Computed values

[NbO(OH)2(H2O)3]⁺(aq), singlet state, distorted octahedral geometry
functional: B3LYP-D4/C-PCM with no outer waters
d(Nb–O_oxo): 1.722 angstrom
Nb–OH distance: 1.919 angstrom
shortest bond distance between niobium and an aqua ligand: 2.240 angstrom
max. niobium–water bond length r(Nb–O_w): 2.356 angstrom